Calculated properties

Within GGA-PBE, tetragonal TeSe2 in P43212 (-1% biaxial strain parallel to (110)) is found to have an energy relative to the unstrained cell of 1.241 meV/atom and a mean in-plane stress, positive in tension of -0.427 GPa.
Y2InGaO6 in P-6m2 (+1.2% shear strain between [11-20] and [0001]) was studied in MACE-MPA-0 (machine-learned potential), where its energy relative to the unstrained cell equals 0.527 meV/atom and its shear stress equals 1.023 GPa.
Within rigid-ion Morse (force field), tetragonal BaCaTi2O6 in P4/mmm (shear strain of +4.5% between the [110] and [001] directions) is found to have an energy relative to the unstrained cell of 9.140 meV/atom and a shear stress of 5.378 GPa.
A sheet of Hf2Sn2TeS3Se4 (+2% biaxial strain in its plane) was studied in GGA-PBEsol, where its energy relative to the unstrained cell equals 7.107 meV/atom and its mean in-plane stress, positive in tension equals 1.246 N/m.
An atomically thin sheet of ordered GeS0.5Se0.5 (in-plane strain: +2%, biaxial) was studied in LDA, where its energy relative to the unstrained cell equals 6.546 meV/atom and its mean in-plane stress, positive in tension equals 1.323 N/m.
Within SevenNet-l3i5 (machine-learned potential), rhombohedral CdMn2ZnTe4 in R3m (+0.8% [11-20] uniaxial strain) is found to have an energy relative to the unstrained cell of 0.206 meV/atom and a uniaxial stress, positive in tension of 0.257 GPa.
SnSi2C3 in P3m1 (-2% biaxial strain in the (0001) plane) was studied in RPBE+D3, where its energy relative to the unstrained cell equals 13.84 meV/atom and its mean in-plane stress, positive in tension equals -8.854 GPa.
Within RPBE, tetragonal C3Si in P-4m2 (-2% biaxial strain parallel to (001)) is found to have an energy relative to the unstrained cell of 12.56 meV/atom and a mean in-plane stress, positive in tension of -12.55 GPa.
monoclinic Ga3Al3As2Sb4 in Cm (-1.6% biaxial strain parallel to (100)) was studied in GGA-PBEsol, where its energy relative to the unstrained cell equals 5.581 meV/atom and its mean in-plane stress, positive in tension equals -2.036 GPa.
Within GFN1-xTB (tight binding), trigonal ordered Ge0.625Si0.375 in P3m1 (uniaxially strained by -2.4% along [11-20], zero transverse strain) is found to have an energy relative to the unstrained cell of 5.913 meV/atom and a uniaxial stress, positive in tension of -3.395 GPa.
Within MACE-MPA-0 (machine-learned potential), trigonal BaSr2Ti3O9 in P-3m1 (+1% biaxial strain parallel to (0001)) is found to have an energy relative to the unstrained cell of 2.813 meV/atom and a mean in-plane stress, positive in tension of 3.538 GPa.
MnRhGe in P-62m (-3% uniaxial strain along [1-100], other dimensions held) was studied in GGA-PBEsol (remark: doubtful), where its energy relative to the unstrained cell equals 11.27 meV/atom.
Within PET-OMAD-S (machine-learned potential), Zr2CN in R-3m (+1.5% biaxial strain in the (0001) plane) is found to have an energy relative to the unstrained cell of 7.426 meV/atom and a mean in-plane stress, positive in tension of 6.380 GPa.
Within EAM (force field), alpha-titanium (+2.25% [0001] uniaxial strain) is found to have an energy relative to the unstrained cell of 3.539 meV/atom and a uniaxial stress, positive in tension of 2.735 GPa.
Within r²SCAN, Hf2ZrNbO8 in P-4m2 (-0.75% uniaxial strain along [110]) is found to have an energy relative to the unstrained cell of 0.858 meV/atom and a uniaxial stress, positive in tension of -3.164 GPa.
Within LDA, monoclinic Ge2Si4C in Cm (-2% biaxial strain parallel to (010)) (remark: doubtful) is found to have an energy relative to the unstrained cell of 10.71 meV/atom.